ReMgO3 in P-1, without spin polarization
functional: r2SCAN+U
volume: 10.5 Å³ per atom

Pt2Mn3Ca in P6/mmm
functional: r²SCAN
volume: 18.7 Å³ per atom

Mg19SiN10S2 in P6_3/mmc
functional: r²SCAN
volume: 13.9 Å³ per atom

Cu2SnO4 in P-1
functional: r2SCAN+U
volume: 11.9 Å³ per atom